At the PBEsol+D3 level, C4H8Cl2N8Zn (P21/c) (at 3 GPa) shows a mean electron mass of 2.08 electron masses.